DFT results

## CaLa₂CoO₆ in R3̄
r²SCAN results
net spin moment: 0.10 Bohr magnetons per atom

## V2MnIr9 in P4/mmm
HSEsol results
remark: not the ground state
net spin moment: 0.29 Bohr magnetons per atom

## Hf₂NbMn₃ in R3̄m
GGA-PBEsol results
net spin moment: 0.32 Bohr magnetons per atom

## TmMg₃ in Pm3̄m, at the lattice parameters of TmIn₃
rMS-RPBEl results
net spin moment: 0.34 Bohr magnetons per atom

## Ni in Fm-3m
r²SCAN results
net spin moment: 0.72 Bohr magnetons per atom
experiment: saturation moment per atom 0.6 μB (bulk)

## Fe₅Zn in Cmmm
BEEF-vdW results
net spin moment: 1.91 Bohr magnetons per atom

## Pt₄CoAl₅ in P4/mmm
r²SCAN results
net spin moment: 0.09 Bohr magnetons per atom

## InMgTiCl₆ in P312
GGA-PBEsol results
net spin moment: 0.11 Bohr magnetons per atom

## Mg₂Fe₃Ge in R3̄m
AM05+SOC results
net spin moment: 0.96 Bohr magnetons per atom

## D019 WCo₃ in P6₃/mmc
DFT-LDA results
remark: doubtful: the smearing may have much effect on the result
net spin moment: 0.00 Bohr magnetons per atom

## UFeGa₅ in P4/mmm
PBEsol+SOC results
net spin moment: 0.10 Bohr magnetons per atom

## RuCo₄NiGa₂ in R3̄m
r²SCAN results
net spin moment: 1.00 Bohr magnetons per atom

## CaSc₂FeSe₆ in R3̄
SCAN results
net spin moment: 0.44 Bohr magnetons per atom

## Ru₂CoPt₄Ag in P4/mmm
GGA-PBEsol results
net spin moment: 0.50 Bohr magnetons per atom

## α-Sr2VO4 in I4/mmm
DFT-LDA results
net spin moment: 0.12 Bohr magnetons per atom

## CrPTe₃ in C2/m
DFT-LDA results
net spin moment: 0.54 Bohr magnetons per atom